Calculated properties

When Cu diffusion along the Σ3(112)[1-10] symmetric tilt GB in fcc Rh is calculated with PBEsol (remark: the same calculation in r2SCAN missed its lab check), the migration barrier of the pair of substitutional Cu and a vacancy on Rh sites (along [1-10]) is 0.99 eV, the migration barrier of the pair of substitutional Cu and a vacancy on Rh sites (along [11-1]) is 0.98 eV, the migration barrier of the Cu interstitial or interstitialcy (along [1-10]) is 0.95 eV and the migration barrier of the Cu interstitial or interstitialcy (along [11-1]) is 1.64 eV.